Computed values

[PBEsol] Ni3ZnAg2Cu9 (space group Cm): mean distance between the zinc site and the 12 closest atoms = 2.619 Å
[r2SCAN] PdZn2 (space group C2/m): mean distance between the zinc site and the 12 closest atoms = 2.706 Å